First-principles data

- ordered Cd0.2Zn0.8S0.2Te0.8 (space group Imm2): PET-MAD-S 1.6 (machine-learned potential) shear modulus (Hill average) 22.97 GPa, Young's modulus (Hill average) 59.52 GPa
- brookite TiO2 (space group Pbca), (010) surface, 4.6 Å film: PBE ionization energy 8.1 eV; vs expt.: TiO2 (anatase, I41/amd): ionisation energy = 7.3 eV (valence band maximum relative to vacuum)
- Si3Ge2C3 (space group Fmm2): vdW-DF-cx (remark: doubtful: it includes the strain energy of another functional's geometry) formation energy 0.3 eV per atom
- tetragonal WSi2 (001) surface, 15.7 Å film: PBE surface energy 2.5 J/m²
- ordered Cd0.5Zn0.5S0.5Se0.5 (space group P3m1), neutral sulfur-site vacancy (VS), 36-atom cell, from the pure elements: PET-MAD-S 1.6+D3(BJ) (machine-learned potential) formation energy 3.6 eV
- pyrite-type OsSe2 (001) surface, 8.9 Å film: PW91 electron affinity 4.5 eV
- ordered HgSe0.4Te0.6 (100) surface (space group Imm2), 6.9 Å film: revPBE+D3 electron affinity 3.8 eV
- wurtzite InN (space group P63mc): PBE lattice constant a 3.580 Å, lattice constant c 5.788 Å, density 6.658 g/cm³, mean distance to the nearest neighbour 2.183 Å, shortest distance between two atoms 2.183 Å; vs expt.: a = 3.548 Å (hexagonal, unstrained), density = 6.813 g/cm³ (wurtzite, 300 K, X-ray density)